[PET-OMAD-S+D3(BJ) (machine-learned potential)] GaMg2N4P (#31): bulk modulus = 167 GPa
[GGA-PBEsol] In2SSn (#122): bulk modulus = 42 GPa
[GGA-PBEsol] Li3Lu3SSe5 (#8): bulk modulus = 48 GPa
[r²SCAN] AgClI2Na2 (#71): bulk modulus = 23 GPa
[MACE-MPA-0 (machine-learned potential)] Fe2Rh8Zn2SnPb3 (I4/mmm): bulk modulus = 156 GPa
[GGA-PBEsol] C3GaV4 (#194): bulk modulus = 241 GPa
[MACE-MPA-0 (machine-learned potential)] Bi3Se3Te (#11) (remark: doubtful: it relaxed to a cell whose proportions differ from the given one's by over 8%): bulk modulus = 27 GPa
[MACE-MPA-0+D3(BJ) (machine-learned potential)] AlAs3Ga2In2Sb2 (#8): bulk modulus = 57 GPa
[PET-OMat-S (machine-learned potential)] Al3As2InN2 (#156): bulk modulus = 89 GPa
[PET-OMat-S (machine-learned potential)] CoFeNi3 (#160): bulk modulus = 173 GPa
[GGA-PBEsol] CaGa5Sc4 (#123): bulk modulus = 72 GPa
[Stillinger-Weber (force field)] CdHg4Te8Zn3 (#8): bulk modulus = 47 GPa
[DFT-LDA] AlCaOY2 (#123): bulk modulus = 86 GPa
[PET-OMat-S (machine-learned potential)] AgAsBiCuSr2 (#8): bulk modulus = 43 GPa
[GGA-PBEsol] Cd3RhYZn (#160): bulk modulus = 103 GPa
[MACE-MPA-0+D3(BJ) (machine-learned potential)] BaBiSbO4 (C2/m): bulk modulus = 25 GPa
[PET-MAD-S 1.6+D3(BJ) (machine-learned potential)] O6PbSnTi2 (#107): bulk modulus = 68 GPa
[GGA-PBEsol] H6Mg2Sr (#162): bulk modulus = 38 GPa
[HISS] RbAg3Te2 (C2/m): bulk modulus = 10 GPa
[MACE-MPA-0 (machine-learned potential)] YNbO4 (P2/c): bulk modulus = 143 GPa
[SevenNet-l3i5 (machine-learned potential)] Cu8Zn4Al7Ga (Fmm2): bulk modulus = 103 GPa
[PET-OMat-S (machine-learned potential)] CaGa4Pd2Si2Sr (#5): bulk modulus = 69 GPa
[PET-OMat-S (machine-learned potential)] Si2Ta2V (#127): bulk modulus = 200 GPa
[PET-MAD-S 1.6 (machine-learned potential)] Ga4LaTi2 (#139): bulk modulus = 80 GPa
[PET-OMAD-S (machine-learned potential)] Br6Cs2IrLi (#164): bulk modulus = 11 GPa
[GGA-PBEsol] YRh2Ga2 (P4/nmm): bulk modulus = 139 GPa
[MACE-MPA-0 (machine-learned potential)] CrMoCN (P3m1): bulk modulus = 369 GPa
[Stillinger-Weber (force field)] Cd3Zn2Se2Te3 (Imm2): bulk modulus = 50 GPa
[GGA-PBEsol] LaMoN2 (#123) (remark: doubtful: it relaxed to a cell whose proportions differ from the given one's by over 8%): bulk modulus = 196 GPa
[PET-OMat-S (machine-learned potential)] Ga4MgSr (#187): bulk modulus = 36 GPa
[GGA-PBEsol] In4PdY5 (#123): bulk modulus = 69 GPa
[GGA-PBEsol] Ag2CSc2 (#166): bulk modulus = 96 GPa